{"formula": "clean p(2×2)-reconstructed Ge(100) surface with asymmetric (buckled) dimers after uptake of 4.7 HF/nm²", "case": "A = 1.28 nm² per surface cell", "xc": "r2SCAN+rVV10", "remark": "a rebuilt layer, which a real surface needn't reach; from a provisional projection", "mean ICOHP of the intact back bonds to Ge before the modification (surface Ge bonded to 1 H of the added atoms) [eV]": -4.86, "mean ICOHP of the intact back bonds to Ge after the modification (surface Ge bonded to 1 H of the added atoms) [eV]": -5.15}